HSE06 on r2SCAN geometries run on amorphous In-Ga-Zn oxide (In:Ga:Zn = 1:3:6), O atom (bonded to 3 Zn; 3.23 Å from the defect) at an O vacancy (charge 0; the missing O was bonded to 2 Ga and 2 Zn; nearest metals Ga at 1.4 Å, Ga at 1.6 Å, Zn at 2.1 Å, Zn at 2.5 Å and Zn at 3.3 Å) (remark: such values missed their lab check; a learned potential made the glass) finished: ¹⁷O C_Q = 4.50 MHz
HSE06 on r2SCAN geometries run on amorphous InGaZnO4, O atom (bonded to 3 In; 3.78 Å from the defect) at interstitial H (charge -1; as H on metal; nearest metals In at 1.8 Å, In at 1.8 Å, Ga at 2.7 Å, Ga at 3.1 Å and In at 3.2 Å) (remark: such values missed their lab check; a learned potential made the glass; usually not the lowest form at this charge) finished: ¹⁷O C_Q = 5.55 MHz
HSE06 on r2SCAN geometries run on amorphous mixed oxide of indium, gallium and zinc in the atomic proportions 1:1:2, O atom (bonded to 2 In and 1 Zn at 1.85 to 2.09 Å), defect-free, quenched sample 1 (remark: such values missed their lab check; a learned potential made the glass) finished: ¹⁷O C_Q = 5.59 MHz
r2SCAN with semicore states run on a-GaZnO (Ga:Zn = 1:2), O atom (bonded to 1 Ga and 2 Zn at 1.81 to 1.95 Å), defect-free, quenched sample 2 (remark: such values missed their lab check; a learned potential made the glass) finished: ¹⁷O C_Q = 4.43 MHz
DFT-r2SCAN run on amorphous In-Ga-Zn oxide (In:Ga:Zn = 2:1:1), O atom (bonded to 3 In and 1 Ga; 3.92 Å from the defect) at interstitial H (charge +1; as a hydroxyl; nearest metals In at 2.6 Å, Ga at 2.6 Å, In at 2.6 Å, Ga at 2.6 Å and In at 2.9 Å) (remark: such values missed their lab check; a learned potential made the glass; includes a lasting rearrangement of the glass) finished: ¹⁷O C_Q = -2.26 MHz, asymmetry parameter of the nuclear quadrupole interaction = 0.42
DFT-r2SCAN run on amorphous mixed oxide of indium, gallium and zinc in the atomic proportions 5:1:3, O atom (bonded to 1 In, 1 Ga and 2 Zn at 1.90 to 2.24 Å), defect-free, quenched sample 4 (remark: such values missed their lab check; a learned potential made the glass) finished: ¹⁷O C_Q = 2.49 MHz, asymmetry parameter of the nuclear quadrupole interaction = 0.82
LAK on r2SCAN geometries run on amorphous In2O3, O atom (bonded to 3 In; 2.87 Å from the defect) at an O vacancy (charge +2; the missing O was bonded to 3 In; nearest metals In at 2.2 Å, In at 2.4 Å, In at 2.6 Å, In at 3.2 Å and In at 3.6 Å) (remark: such values missed their lab check; a learned potential made the glass) finished: ¹⁷O C_Q = 4.73 MHz
LAK on r2SCAN geometries run on amorphous mixed oxide of indium, gallium and zinc in the atomic proportions 2:1:3, O atom (bonded to 2 In and 2 Zn at 1.97 to 2.22 Å), defect-free, quenched sample 1 (remark: such values missed their lab check; a learned potential made the glass) finished: ¹⁷O C_Q = -2.34 MHz
DFT-r2SCAN run on a-InGaO (In:Ga = 1:1), O atom (bonded to 2 In and 1 Ga; 1.73 Å from the defect) at interstitial H (charge +1; as a hydroxyl; nearest metals In at 2.7 Å, Ga at 2.7 Å, In at 2.7 Å, Ga at 2.8 Å and In at 2.9 Å) (remark: such values missed their lab check; a learned potential made the glass; includes a lasting rearrangement of the glass) finished: ¹⁷O C_Q = 4.46 MHz, asymmetry parameter of the nuclear quadrupole interaction = 0.63
r2SCAN with semicore states run on amorphous mixed oxide of indium, gallium and zinc in the atomic proportions 2:1:2, O atom (bonded to 3 Zn at 1.90 to 1.94 Å), defect-free, quenched sample 3 (remark: such values missed their lab check; a learned potential made the glass) finished: ¹⁷O C_Q = 2.92 MHz
r2SCAN with semicore states run on amorphous In-Ga-Zn oxide (In:Ga:Zn = 1:2:1), O atom (bonded to 2 Ga and 1 Zn at 1.87 to 2.03 Å), defect-free, quenched sample 3 (remark: such values missed their lab check; a learned potential made the glass) finished: ¹⁷O C_Q = 4.71 MHz
HSE06 on r2SCAN geometries run on amorphous In-Ga-Zn oxide (In:Ga:Zn = 1:3:2), O atom (bonded to 1 In, 1 Ga and 2 Zn; 3.84 Å from the defect) at interstitial H (charge +1; as a hydroxyl; nearest metals Ga at 2.3 Å, Zn at 2.7 Å, In at 2.7 Å, Ga at 2.9 Å and In at 2.9 Å) (remark: such values missed their lab check; a learned potential made the glass) finished: ¹⁷O C_Q = 0.84 MHz
HSE06 on r2SCAN geometries run on amorphous mixed oxide of indium, gallium and zinc in the atomic proportions 4:2:3, O atom (bonded to 4 In; 3.19 Å from the defect) at interstitial H (charge +1; as a hydroxyl; nearest metals In at 2.6 Å, In at 2.6 Å, In at 2.7 Å, Ga at 2.8 Å and In at 3.0 Å) (remark: such values missed their lab check; a learned potential made the glass) finished: ¹⁷O C_Q = 3.03 MHz
HSE06 on r2SCAN geometries run on amorphous In-Ga-Zn oxide (In:Ga:Zn = 3:1:2), O atom (bonded to 1 In and 2 Ga; 2.23 Å from the defect) at an O vacancy holding two H (charge +2; as one H on metal and a hydroxyl; the missing O was bonded to 4 In; nearest metals In at 2.0 Å, In at 2.2 Å, In at 2.3 Å, In at 2.5 Å and Ga at 3.5 Å) (remark: such values missed their lab check; a learned potential made the glass; includes a lasting rearrangement of the glass) finished: ¹⁷O C_Q = 3.97 MHz
HSE06 on r2SCAN geometries run on amorphous Ga-Zn oxide (Ga:Zn = 1:5), O atom (bonded to 2 Ga and 1 Zn; 3.08 Å from the defect) at interstitial H (charge -1; as H on metal; nearest metals Zn at 1.7 Å, Zn at 2.0 Å, Zn at 2.2 Å, Zn at 3.0 Å and Ga at 3.2 Å) (remark: such values missed their lab check; a learned potential made the glass; usually not the lowest form at this charge) finished: ¹⁷O C_Q = 5.58 MHz